DFT results

(CH3)2NNH2* + O* → CH3N(CH2)NH2* + OH* step on the (110) surface of Mo by optB88-vdW//rev-vdW-DF2 (remark: not checked against measurements) => ΔEr (each adsorbed species calculated separately) 0.44 eV
dissociation of adsorbed Ru(C2H5)Cl3 into adsorbed Ru(C2H4)Cl3 and H on Ru(0001) by RPBE//rev-vdW-DF2 (remark: this method puts whole depositions too far uphill) => ΔEr (each adsorbed species calculated separately) -0.12 eV